HSE gives the (10-10) surface of Y3RhPd2Sn3 (P-62m) (19.5 Å film) a vacuum work function of 3.2 eV.
r²SCAN+SOC predicts that a neutral Rh vacancy in RuRhGa2 (P4/mmm) (32-atom cell, from the pure elements) (remark: doubtful: it includes the strain energy of another functional's geometry) has a formation energy E_f of 1.5 eV.
DFT-LDA predicts that Hg substituting for In (next to 5 In and 6 Pd) in PdIn (C2/m) (1 in 15) (remark: doubtful: it includes the strain energy of another functional's geometry) has a substitution energy E_sub of 0.3 eV.
rVV10 predicts that the Zr-Rh compound ZrRh (No. 63) has a DOS near EF (about ±0.4 eV) of 0.606 states/eV per atom.
r²SCAN predicts that Si substituting for Ga in Fe2NiGa (I4/mmm) (1 in 9) has a DOS near EF (about ±0.4 eV) of 0.715 states/eV per atom, a near-EF spin polarization of -52.22 %, a total spin moment per cell of 46.91 μB and a maximum local spin moment of 2.607 μB.
rVV10 predicts that the (100) surface of Mg3ZnO4 (P4/nmm) (4.5 Å film) (remark: doubtful: it includes the strain energy of another functional's geometry) has a surface formation energy of 2.3 J/m^2.
HSE gives the Sc-Co-In compound Sc2Co3In (No. 194) (remark: doubtful: it relaxed to a cell whose proportions differ from the given one's by over 8%) a theoretical band gap of 0.0 eV.
r²SCAN+SOC gives the (11-20) surface of yttrium scandium aluminum nitride YScAl2N4 (No. 160) (6.2 Å film) a theoretical band gap of 1.9 eV.
rVV10 gives cobalt incorporated on the tellurium sublattice in hexagonal GaTe (No. 194) (1 in 16) a DOS near EF (about ±0.4 eV) of 0.167 states/eV per atom, a near-EF spin polarization of -27.07 %, a total spin moment per cell of 1.005 μB and a maximum local spin moment of 1.250 μB.
r²SCAN predicts that neutral antisite rhodium on the lanthanum sublattice in Mg-La-Rh compound MgLaRh4 (No. 216) (24-atom cell) has a mean outward NN displacement Δr around the defect of -0.182 Å and a maximum atomic displacement in the host lattice of 0.367 Å.
GGA-PBEsol gives the neutral silicon vacancy in HfGe2SiO8 (No. 6) (48-atom cell, from the pure elements) a formation energy E_f of 13.2 eV.
vdW-DF-cx gives the neutral germanium vacancy (next to 8 Ti and 2 W) in titanium tungsten germanide Ti4WGe3 (No. 15) (32-atom cell) a DOS near EF (about ±0.4 eV) of 0.894 states/eV per atom.
BEEF-vdW predicts that iron incorporated on the cobalt sublattice in cobalt copper oxide CoCuO3 (No. 148) (1 in 8) (remark: doubtful: the cells may be in different spin or electronic states, so their differences needn't come from the stated change) has a total spin moment per cell of 1.209 μB.
r²SCAN predicts that the (11-20) surface of vanadium molybdenum carbide VMoC (No. 156) (4.4 Å film) has an average nearest-neighbor distance ⟨dNN⟩ of 1.995 Å, a geometric slab thickness excluding atomic radii of 3.082 Å and a minimum distance between any two atoms of 1.957 Å.
GGA-PBEsol gives the neutral scandium vacancy in Sc-Hf-Ga compound Sc2HfGa5 (No. 107) (64-atom cell, from the pure elements) (remark: doubtful) a formation energy E_f of 2.4 eV.
r²SCAN+rVV10 gives La2Ni3CuAs4 (P-4m2) a DOS near EF (about ±0.4 eV) of 0.374 states/eV per atom.